Computed values

With GGA-PBEsol, we obtain for Ag4In3 (space group I4mm) an E_f of 0.01 eV atom⁻¹.

With SevenNet-0 (machine-learned potential), we obtain for Hf3CrN4 (space group R-3m) a Voigt–Reuss–Hill shear modulus of 77.27 GPa, an E_VRH of 209.0 GPa, a C11 of 343.1 GPa, a C12 of 193.2 GPa, a C13 of 184.6 GPa and a C33 of 312.2 GPa.